With rev-vdW-DF2, we obtain for CF<sub>2</sub>(ads) on clean Cu(111) (non-dissociative adsorption, θ = 1.14 nm⁻²) a minimum C-Cu distance between adsorbate C and surface Cu of 2.01 Å. Calculations on N on the O site in zircon (ZrSiO<sub>4</sub>) (charge 0, spin 1/2, about Cs symmetry, nucleus: O with 1 Si at 1.62 Å and 2 Zr at 2.13 to 2.27 Å, 2.81 Å from the atom with the most spin, mean of 2 alike) with HSE06 yield an oxygen-17 hyperfine interaction tensor eigenvalue closest to zero of 0.25 MHz, an oxygen-17 hyperfine interaction tensor eigenvalue with the middle absolute value of 0.38 MHz, a principal component of A(¹⁷O) with the largest absolute value of -7.67 MHz and an A<sub>iso</sub>^core(¹⁷O) of 1.92 MHz. Calculations on the band of the Si-H stretch of SiH bonded to three Si (the higher in wavenumber of 2 such; one mode per cell) at the reacting site after the step Si-H* + SiMe3(NMe2) → Si-SiMe3* + HNMe2 on H-passivated Si(110) surface with one H bonded to each top-layer Si (cell area 1.3 nm²) with PBEsol (remark: not checked against measurements; the product may have lower forms; rough, from few k-points) yield an IR band intensity per simulation cell (sum over both field directions parallel to the surface) of 29 km/mol. With r²SCAN, we obtain for B on the As site in GaAs (charge 0, C3v symmetry, local vibrational mode: the highest of 2, 2-fold degenerate) a vibrational frequency in the harmonic approximation of 613 cm^-1, a harmonic frequency calculated in the 64-atom host supercell with one k-point of 619 cm^-1 and a harmonic LVM frequency for ¹⁰B instead of ¹¹B at the defect B site of 640 cm^-1. With ωB97X-D3(BJ), we obtain for gaseous TaCl4(OiPr)⁺ (doublet, cation of: tetrachloro(isopropoxo)tantalum) a maximum Cl-Ta-O angle of 106 °. Calculations on the gas-phase dissociation CH2FCl⁺ → CH2F⁺ + Cl with ωB97M-V//ωB97X-D3(BJ) (remark: not checked against measurements) yield a D(0 K) of 1.09 eV. Calculations on atomic O adsorbed on fluorinated α-Al2O3(0001), with 15.3 bridging F per nm² (coverage 0.73 per nm²) with r²SCAN+rVV10 (remark: not checked against measurements; at best metastable, as a reacted form is lower in r2SCAN+rVV10) yield an E<sub>slab</sub>+ads − E<sub>slab</sub> − E<sub>ads</sub>,free of -0.10 eV and an adsorption energy using one-half the total energy of free O<sub>2</sub> as the zero of 2.74 eV. Calculations on CHCHCHCHCHCHCCH adsorbed on Al-terminated θ-CuAl2(001) with RPBE//rev-vdW-DF2 (remark: the same calculation in rev-vdW-DF2 missed its lab check) yield a formation energy relative to CH<sub>4</sub>(g) and H<sub>2</sub>(g) of 10.66 eV.